Computed values

Compound	System	Functional	Remark	Result
dried a-SiO2 with strained, exposed Si sites and 1.4 free OH/nm²	(dimethylamino)trimethylsilane adsorbed, 1.45 nm² supercell	transition-state theory on HSE06-D3(BJ)//r2SCAN+rVV10	not checked against measurements; one patch of a glass that a learned potential made; the slab has a lower form	Arrhenius activation energy of molecular desorption (250 °C) 1.69 eV; log10 of the rate constant of molecular desorption in s⁻¹ (150 °C) -0.3; log10 of the rate constant of molecular desorption in s⁻¹ (250 °C) 3.5; log10 of the rate constant of molecular desorption in s⁻¹ (350 °C) 6.2; log10 of the rate constant of molecular desorption in s⁻¹ (450 °C) 8.0
non-crystalline Al2O3 with 7.2 surface OH groups per square nanometer	isopropoxodimethylaluminium adsorbed on a full inhibitor layer of acetic acid (bound by AcOH + OH* → C2H3O2* + H2O; 5.4 per nm²), less one molecule per cell,, 1.11 nm² supercell	transition-state theory on r2SCAN+rVV10	not checked against measurements; one patch of a glass that a learned potential made; the reference layer relaxed to a lower form; the slab has a lower form; with estimated vibrations	Arrhenius activation energy of molecular desorption (250 °C) 1.65 eV; log10 of the prefactor of molecular desorption in s⁻¹ (250 °C) 21.5; log10 of the rate constant of molecular desorption in s⁻¹ (150 °C) 1.8; log10 of the rate constant of molecular desorption in s⁻¹ (250 °C) 5.6; log10 of the rate constant of molecular desorption in s⁻¹ (350 °C) 8.1
pristine Ru(0001)	HfCl4 adsorbed on a full inhibitor layer of acetylacetone (enol) (bound by Hacac → C5H7O2* + ½ H2; 2.5 per nm²), less one molecule per cell,, 1.57 nm² supercell	transition-state theory on r2SCAN+rVV10	not checked against measurements; with estimated vibrations	Arrhenius activation energy of molecular desorption (250 °C) 1.53 eV; log10 of the prefactor of molecular desorption in s⁻¹ (250 °C) 17.6; log10 of the rate constant of molecular desorption in s⁻¹ (150 °C) -0.6; log10 of the rate constant of molecular desorption in s⁻¹ (250 °C) 2.9; log10 of the rate constant of molecular desorption in s⁻¹ (350 °C) 5.2
pristine W(110)	HfCl4 adsorbed on a full inhibitor layer of hexanethiol (bound by HexSH → C6H13S* + ½ H2; 6.1 per nm²), less one molecule per cell,, 1.48 nm² supercell	transition-state theory on optB88-vdW//r2SCAN+rVV10	not checked against measurements; the reference layer relaxed to a lower form; with estimated vibrations	Arrhenius activation energy of molecular desorption (250 °C) 0.54 eV; log10 of the rate constant of molecular desorption in s⁻¹ (150 °C) 10.1; log10 of the rate constant of molecular desorption in s⁻¹ (250 °C) 11.3; log10 of the rate constant of molecular desorption in s⁻¹ (350 °C) 12.1
amorphous HfO2 with 6.7 OH per nm²	dichlorobis(cyclopentadienyl)hafnium adsorbed on a full inhibitor layer of aniline (bound by aniline + OH* → C6H6N* + H2O; 4.2 per nm²), less one molecule per cell,, 1.19 nm² cell	transition-state theory on HSE06-D3(BJ)//r2SCAN+rVV10	not checked against measurements; one patch of a glass that a learned potential made; with estimated vibrations	Arrhenius activation energy of molecular desorption (250 °C) 0.92 eV; log10 of the rate constant of molecular desorption in s⁻¹ (150 °C) 6.6; log10 of the rate constant of molecular desorption in s⁻¹ (250 °C) 8.8; log10 of the rate constant of molecular desorption in s⁻¹ (350 °C) 10.2
a-Si3N4 with 4.3 NH2/nm² and 4.3 NH/nm²	tris(cyclopentadienyl)lanthanum adsorbed, 1.16 nm² supercell	transition-state theory on HSE06-D3(BJ)//r2SCAN+rVV10	not checked against measurements; one patch of a glass that a learned potential made; the slab has a lower form	Arrhenius activation energy of molecular desorption (250 °C) 1.62 eV; log10 of the rate constant of molecular desorption in s⁻¹ (150 °C) -0.5; log10 of the rate constant of molecular desorption in s⁻¹ (250 °C) 3.2; log10 of the rate constant of molecular desorption in s⁻¹ (350 °C) 5.7; log10 of the rate constant of molecular desorption in s⁻¹ (450 °C) 7.5